formula	space group	theory	remark	energy of mixing from Ba5SnS6 and Pb5SnS6 in the C2/m structure [meV/atom]
Ba2Pb3SnS6	C2	WC	doubtful: the cell and its end members may not have kept one structure	-1.796